r²SCAN predicts that the (111) surface of brannerite-type CuV2O6 (space group C2/m) (ending in O over 2 O) has a μ_loc (topmost Cu atoms) of 0.65 μB.